1. CsHg4Bi3 in P4/mmm, no. 123: PET-OMat-S (machine-learned potential) bulk modulus 31 GPa
2. Ca3Al2O6 in I4/mmm, no. 139: MACE-MPA-0+D3(BJ) (machine-learned potential) bulk modulus 146 GPa
3. La4Li4SiGe3 in C2, no. 5, with the lattice vectors of La4Zn4SiGe3: DFT (r2SCAN) bulk modulus 59 GPa
4. CdSiO3 in R-3, no. 148: PET-OMat-S (machine-learned potential) bulk modulus 163 GPa
5. Ni2S3 in R-3, no. 148: DFT-PBEsol bulk modulus 91 GPa
6. Hg2Mg3S4Se in I-4m2, no. 119: PET-MAD-S 1.6 (machine-learned potential) bulk modulus 54 GPa
7. Hf2NbAl in Cmcm, no. 63: DFT-PBEsol bulk modulus 129 GPa
8. Fe2CoPt3 in P2/m, no. 10: EAM (force field) bulk modulus 220 GPa
9. LiRuNiGa in F-43m, no. 216: DFT (r2SCAN) bulk modulus 160 GPa
10. FeGaIn in Pmmm, no. 47: MACE-MPA-0 (machine-learned potential) bulk modulus 85 GPa
11. Zr6SiSb2 in P-62m: PET-OMAD-S (machine-learned potential) bulk modulus 108 GPa
12. RhCu5 in R32, no. 155: PET-OMat-S (machine-learned potential) bulk modulus 156 GPa
13. Mg2SnS4 in I-42m, no. 121: SG4 bulk modulus 27 GPa
14. NiGeO3 in R-3, no. 148: rigid-ion Morse (force field) bulk modulus 200 GPa
15. HfZrAg in P4/nmm: N12 bulk modulus 112 GPa
16. SrMgO4 in C2, no. 5: DFT-PBEsol bulk modulus 102 GPa